Simulation summary

PBEsol gives a (101̄0)-oriented surface of SiGe (R3̄m) (hydrogen-terminated film, 4.6 Å thick) a calculated smallest direct gap of 1.942 eV.
PET-MAD-S 1.6 (machine-learned potential) gives CuAu-I AlInAs₂ a bulk modulus of 63 GPa.
PBEsol gives FeRu₂Co₃Ni₆ (Cm) a density of states within about 0.4 eV of the Fermi level of 1.389 states/eV per atom, a spin polarisation near the Fermi level of -31.95 %, a largest spin moment on one atom of 2.239 μB and an energy of mixing from FeCoNi2 and RuCoNi2 in the R3m structure of -9.922 meV/atom.
r2SCAN+D3(BJ) predicts that a (100)-oriented surface of silicon carbide (SiC) (C2/m) (film 10.0 angstroms in thickness) has a surface energy of 1.57 J/m2. Experimentally, SiC (hexagonal, P63mc) has a mean surface energy of 3 J/m².